First-principles data

When HfSSe [#156] is calculated with PET-MAD-S 1.6 (machine-learned potential) (remark: doubtful: it includes the strain energy of another functional's geometry), the energy of formation is -1.67 eV/atom.